Simulation summary

Task: estimate the r²SCAN+rVV10 with HSE06 band edges result for P63/mmc AuSn(10-11) on Amm2 La4O4Se3(010) (remark: this method failed a lab check: a barrier's change between two metals on one substrate).
Answer: electron barrier height 1.33 eV and hole barrier height 0.897 eV

Task: estimate the r²SCAN+rVV10 result for P-3m1 MgI2(0001) on R-3m RbErS2(0001).
Answer: ideal work of separation 0.160 J/m^2, closest atomic contact across the interface 3.87 Å and interface dipole barrier 0.610 eV

Q: What does r²SCAN+rVV10 give for Pca21 ZrO2(100) on P21 HfZrO4(001) [ferroelectric hafnia (100)]?
A: The ideal work of separation is 3.73 J/m^2, the closest atomic contact across the interface is 2.13 Å and the interface dipole barrier is -0.138 eV.

Task: estimate the r²SCAN+rVV10 result for Tm2NbCo2 (Immm).
Answer: interfacial adhesion work W_adh with Al(001) at the r²SCAN+rVV10 level 2.94 J/m^2, r2SCAN+rVV10 interfacial energy with Al(001) 0.10 J/m^2 and Wad/W_coh with Al(001) (r²SCAN+rVV10) 1.20

Task: estimate the r²SCAN+rVV10 with HSE06 band edges result for a cubic NdTe(100)/trigonal La2O3(0001) Schottky contact (remark: this method failed a lab check: a barrier's change between two metals on one substrate; 4f levels left out).
Answer: electron barrier height 0.917 eV and hole barrier height 4.36 eV

Q: What does r²SCAN+rVV10 give for cubic NbN(100) grown on tetragonal Bi2OS2(001) (remark: this method failed a lab check: work of separation)?
A: The ideal work of separation is 1.14 J/m^2.

Q: What does r²SCAN+rVV10 with HSE06 band edges give for a cubic Ir(111)/hexagonal Li3P(0001) Schottky contact (remark: this method failed a lab check: a barrier's change between two metals on one substrate)?
A: The electron barrier height is 0.755 eV and the hole barrier height is 0.530 eV.

Q: What does r²SCAN+rVV10 give for cubic CaF2(111) grown on rhombohedral TeO3(10-11)?
A: The ideal work of separation is 1.04 J/m^2, the closest atomic contact across the interface is 1.92 Å and the interface dipole barrier is -1.62 eV.

Q: What does r²SCAN+rVV10 give for cubic ZnTe(100) grown on cubic Ca4Al6O13(100)?
A: The ideal work of separation is 0.757 J/m^2, the closest atomic contact across the interface is 1.93 Å and the interface dipole barrier is 1.35 eV.

Q: What does r²SCAN+rVV10 with HSE06 band edges give for PtSeTe/SnSe2 bilayer (remark: unreliable, as it has next to no gap; this method failed a lab check: barrier for holes)?
A: The valence-band offset (bottom layer minus the top layer) is -1.35 eV.

Task: estimate the r²SCAN+rVV10 with HSE06 band edges result for a TaN(11-20) (P-62m)/cubic Ca4Al6O13(100) Schottky contact (remark: this method failed a lab check: a barrier's change between two metals on one substrate).
Answer: electron barrier height 3.16 eV and hole barrier height 2.43 eV

Q: What does r²SCAN+rVV10 with HSE06 band edges give for tetragonal MgGeP2(001) on a cubic Li3NbO4(100) substrate?
A: The valence-band offset (film minus the substrate) is 3.34 eV and the conduction-band offset (film minus the substrate) is -0.0570 eV.

Q: What does r2SCAN give for Mn6CoRu (Cmmm)?
A: The heat of formation is -0.14 eV per atom.

Task: estimate the r²SCAN+rVV10 result for hexagonal Mg(10-11) grown on orthorhombic BaAu2P4(011).
Answer: closest atomic contact across the interface 2.55 Å and interface dipole barrier -0.792 eV

Q: What does r²SCAN+rVV10 give for P63cm YInO3(11-20) on F-43m GaAs(110)?
A: The ideal work of separation is 0.937 J/m^2, the closest atomic contact across the interface is 1.88 Å and the interface dipole barrier is -0.854 eV.

Task: estimate the r²SCAN+rVV10 result for tetragonal BaTiO3(100) grown on cubic BaSnO3(110), coincidence cell 3.
Answer: ideal work of separation 1.35 J/m^2, closest atomic contact across the interface 1.94 Å and interface dipole barrier 0.342 eV

Task: estimate the r²SCAN+rVV10 result for cubic Pd(110) grown on tetragonal ZnSnP2(110).
Answer: closest atomic contact across the interface 2.20 Å and interface dipole barrier -0.289 eV

Task: estimate the r²SCAN+rVV10 with HSE06 band edges result for Pnma ScAlO3(100) on Amm2 BaTiO3(010).
Answer: valence-band offset (film minus the substrate) -0.393 eV and conduction-band offset (film minus the substrate) 2.63 eV

Task: estimate the r²SCAN+rVV10 result for orthorhombic Cr3C2(001) grown on tetragonal AgAlTe2(103) (remark: this method failed a lab check: work of separation).
Answer: ideal work of separation 2.02 J/m^2

Task: estimate the r²SCAN+rVV10 result for R32 Ni3S2(01-12) on Cc BiScO3(010) (remark: this method failed a lab check: work of separation).
Answer: ideal work of separation 0.958 J/m^2

Q: What does r²SCAN+rVV10 give for cubic RuAl(110) grown on hexagonal V2AlC(0001), coincidence cell 2?
A: The ideal work of separation is 5.39 J/m^2, the closest atomic contact across the interface is 2.28 Å and the work function difference (film minus the substrate) is -0.0459 eV.

Task: estimate the r²SCAN+rVV10 result for Bi(0001) on BaO(001) (rock salt structure).
Answer: equilibrium interfacial distance d0 2.79 Å

Q: What does G0W0 with spin-orbit coupling give for NaCdAlF6 (Pnma)?
A: The calculated electronic band gap is 9.26 eV.

Task: estimate the r²SCAN+rVV10 result for Sc5GeTe4 (I4/m).
Answer: heat of formation -1.29 eV per atom